reaction Ni(Me-amd)2(g) + 2 HCHO(g) → Ni(s) + 2 C2H2(g) + 4 HCN(g) + 2 CO(g) + 7 H2(g), Me-amd: N,N'-dimethylacetamidinate | optB88-vdW//rev-vdW-DF2 (remark: this method missed its lab check, putting depositions too far uphill) | reaction energy (electronic): 11.77 eV | Gibbs reaction energy at 200 °C, all gases at 1 bar each: 1.97 eV | Gibbs reaction energy at 300 °C, all gases at 1 bar each: 0.32 eV | Gibbs reaction energy at 400 °C, all gases at 1 bar each: -1.35 eV
the reaction W((CH3)3CN)2(N(CH3)2)2(g) + 9 H2(g) → W(s) + 2 N2(g) + 12 CH4(g) | RPBE//rev-vdW-DF2 (remark: this method missed its lab check, putting depositions too far uphill) | reaction energy (electronic): -9.39 eV | Gibbs reaction energy at 200 °C, all gases at 1 bar each: -11.94 eV | Gibbs reaction energy at 300 °C, all gases at 1 bar each: -12.62 eV | Gibbs reaction energy at 400 °C, all gases at 1 bar each: -13.26 eV